Calculated properties

DFT (r2SCAN) run on trigonal BaSiTeO6 (space group P312, #149), 300 K finished: a-axis κ_ph within one 100 nm crystallite = 7.5 W m⁻¹ K⁻¹, κ_L along b in a single 100 nm grain = 7.5 W m⁻¹ K⁻¹, phonon thermal conductivity in the c direction inside one 100 nm grain = 3.1 W m⁻¹ K⁻¹
r2SCAN+rVV10 run on monoclinic BaTeF (space group C2/m, #12) finished: square root of the a-axis mean-square displacement of F at 298 K = 0.120 Å, b-axis RMS displacement of F at 298 K = 0.122 Å, 298 K rms displacement ⟨u_c²⟩^(1/2) of fluorine atoms = 0.129 Å
r2SCAN+rVV10 run on tetragonal VTe (vanadium monotelluride) (space group P4/nmm, #129), 600 K finished: lattice thermal conductivity along the a axis = 5.8 W m⁻¹ K⁻¹, κ_L,b = 5.8 W m⁻¹ K⁻¹, κ_L along c = 0.98 W m⁻¹ K⁻¹
r2SCAN+rVV10 run on SrYAgTe3 (space group P21/m), at 300 K finished: 100 × F_cubic/F_harmonic at classical thermal displacements = 22, 4ph percentage of the scattering rate of heat-carrying modes = 10, Wigner coherence term as a percentage of total κ_L = 13